| Formula | Symmetry | Theory | Remark | Energy of mixing from Sn3Ge3Se4Te2 and Sn3Ge3S4Te2 in the Cm structure [meV/atom] |
|---|---|---|---|---|
| Sn3Ge3Se2S2Te2 | Cm | SG4 | doubtful: it includes the strain energy of another functional's geometry | -1.084 |